Simulation summary

Mg₃Y₃Cu₂Zn in P31m; r2SCAN meta-GGA; a-axis length 7.493 Å; unit-cell parameter c 4.023 Å